Calculated properties

| Formula | Symmetry | System | Functional | Remark | Surface energy γ [J/m2] |
|---|---|---|---|---|---|
| In2BiTe | Cmcm | (0 1 0) face, 8.9 Å film | PET-OMat-S (machine-learned potential) | - | 0.3 |
| Sc2CoAl4Ge2 | I4/mmm | (1 0 0) face, 4.0 Å film | hybrid DFT (HSE06) | doubtful: it includes the strain energy of another functional's geometry | 1.6 |
| YAgCu | I4mm | (1 1 0) face, 12.5 Å film | PET-OMAD-S (machine-learned potential) | - | 1.0 |
| Sc2Ni6Si | C2/m | (1 1 0) face, 8.6 Å film | r²SCAN+rVV10 | - | 2.5 |
| Au2Al | Cmc21 | (1 1 0) face, 9.6 Å film | DFT (PBEsol) | - | 1.1 |
| RhPtPd4 | C2/m | (001) surface, 4.2 Å film | PET-MAD-S 1.6 (machine-learned potential) | - | 1.8 |
| In2Ga2AlAs5 | I-4m2 | (1 0 0) face, 8.2 Å film | PET-OMAD-S (machine-learned potential) | - | 0.6 |
| Hf2Zr3N4 | P-3m1 | (10-10) face, 5.6 Å film | r²SCAN+SOC | doubtful: it includes the strain energy of another functional's geometry | 2.5 |
| HfPt2Cu | I4/mmm | (1 0 0) face, 5.9 Å film | DFT (r2SCAN) | - | 2.4 |
| BaCaCdSb2 | Cmc21 | (1 0 0) face, 4.7 Å film | DFT (r2SCAN) | - | 0.7 |
| MgSc2Zn | P4/mmm | (110) surface, 7.0 Å film | hybrid DFT (HSE06) | doubtful: it includes the strain energy of another functional's geometry | 1.3 |
| Ni6Zn2N | Fm-3m | (111) surface, 12.5 Å film | r²SCAN+rVV10 | doubtful: it includes the strain energy of another functional's geometry | 2.2 |
| YInBi2 | P4/mmm | (1 1 0) face, 5.9 Å film | hybrid DFT (HSE06) | doubtful: it includes the strain energy of another functional's geometry | 0.4 |
| Na2TaVSe4 | P-6m2 | (11-20) surface, 8.6 Å film | MACE-MPA-0 (machine-learned potential) | - | 0.5 |
| Na3CrO4 | I-42m | (1 0 0) face, 12.5 Å film | hybrid DFT (HSE06) | doubtful: it includes the strain energy of another functional's geometry | 0.8 |
| Sr2CoOsO6 | I4/m | (1 0 0) face, 8.2 Å film | SOGGA | doubtful: it includes the strain energy of another functional's geometry | 1.3 |
| In2BPAs2 | Imm2 | (0 1 0) face, 7.8 Å film | SevenNet-0 (machine-learned potential) | - | 0.3 |
| Ca3Sn | P63/m | (10-10) face, 12.4 Å film | DFT (r2SCAN) | - | 0.7 |
| MgScPt | Pnma | (0 0 1) face, 12.4 Å film | HISS | doubtful: it includes the strain energy of another functional's geometry | 1.3 |
| PtBi2Se | R-3m | (11-20) surface, 4.0 Å film | TM | doubtful: it includes the strain energy of another functional's geometry | 0.5 |
| pyrite-type plumbic oxide | - | (0 0 1) face, 8.1 Å film | MACE-MPA-0 (machine-learned potential) | - | 0.9 |
| Ag5Te2Se | C2/c | (110) surface, 8.7 Å film | DFT (r2SCAN) | - | 0.1 |
| Ni5Al3 | Pbam | (1 0 0) face, 4.9 Å film | MACE-MPA-0 (machine-learned potential) | - | 2.2 |
| Mg3Ag2Ga9 | C2/m | (0 1 0) face, 9.6 Å film | DFT (PBEsol) | - | 1.0 |
| Rb2NaRhCl6 | P-3m1 | (11-20) face, 10.4 Å film | DFT (r2SCAN) | - | 0.2 |
| Co2Pd3Ni2 | R3m | (11-20) face, 3.9 Å film | SevenNet-l3i5 (machine-learned potential) | - | 1.7 |
| Nb10Ge7 | P-31m | (10-11) surface, 8.4 Å film | r²SCAN+rVV10 | doubtful: it includes the strain energy of another functional's geometry | 2.2 |
| RuFe2Al3 | P4/mmm | (110) surface, 8.2 Å film | hybrid DFT (HSE06) | doubtful: it includes the strain energy of another functional's geometry | 1.5 |
| Fe4PdNi5 | Pmmm | (1 1 0) face, 4.1 Å film | DFT (LDA) | doubtful: it includes the strain energy of another functional's geometry | 2.8 |
| TaIrSi | Pnma | (0 0 1) face, 7.3 Å film | HSE12s | doubtful: it includes the strain energy of another functional's geometry | 3.3 |
| inverse Heusler Fe2CoAl | - | (1 1 0) face, 8.0 Å film | EAM (force field) | - | 1.6 |
| KBiTe2 | R-3m | (11-20) face, 4.5 Å film | TM | doubtful: it includes the strain energy of another functional's geometry | 0.3 |